DFT results

α-cristobalite SiO$_2$(101) surface with 4.9 single silanol groups per nm², band of the skeletal bend at C bonded to three C and O (mixed with the skeletal bend at Hf bonded to two Cl and three O; rock of CH3 bonded to C; one mode per cell) at the reacting site after the step O-HfCl3* + tBuOH → O-HfCl2(OtBu)* + HCl (earlier: HfCl4 binds at O-H and loses Cl as HCl), cell area 1.6 nm² by r2SCAN+rVV10 (remark: not checked against measurements; the product may have lower forms) → out-of-plane IR intensity per cell 1.0 km/mol